{"formula": "ThCu2H2", "sg": "P6/mmm", "xc": "SevenNet-0 (machine-learned potential)", "lowest optical phonon at the zone centre (negative if imaginary) [cm⁻¹]": 39.72}